First-principles data

LAK run on Nb2Cd3Sb2P2 (space group Cmm2, #35) (remark: doubtful: it includes the strain energy of another functional's geometry) finished: formation energy referenced to the P-43m phases of Nb2Cd3P4 and Nb2Cd3Sb4 = -13.62 meV/atom